Computed values

Crystal  System  Method  Minimum C–Ta bond length [Å]  Maximum C–Ta bond length [Å]
bare TaC(100)  surface C atom (bonded to 5 Ta; level with the surface's top heavy atom; one of 13 alike)  r²SCAN+rVV10  2.23  2.32